Calculated properties

The (001) surface of In2Te (C2/m) (12.4 Å film) was studied in mBEEF, where its calculated band gap equals 0.0 eV.